DFT results

one-shot HSE06 on r²SCAN+rVV10 orbitals and geometries run on free-standing (100)-oriented anatase TiO₂ film (I41/amd, 8 cation layers thick), double-sided adsorption, 7 HF per side per (2×1) cell of 72 Å² (remark: not checked against measurements; these methods wrongly put other TiO2 phases below rutile) finished: E − E(bulk P42/mnm rutile + free HF) at 0 K = -336.3 meV per cation, energy of the parent bulk crystal relative to bulk rutile (P42/mnm) = -90.5 meV per cation